First-principles data

Compound	Case	Method	Remark	Hf 4f7/2 binding energy (referenced to the vacuum level of the adsorbate-free surface, calibrated to one measured line) [eV]
bare monoclinic HfO2(-111)	surface Hf atom (bonded to 6 O, and to S of the adsorbate; 1.1 Å below the adsorbate-free surface's top heavy atom) beside intact adsorbed BuSH, coverage 0.76 per nm²	r2SCAN ΔSCF on r2SCAN+rVV10 geometries	its lab check passed, but had no case like this; its calibration, in a metal, may not carry over; less sure for a transition metal in a compound	21.72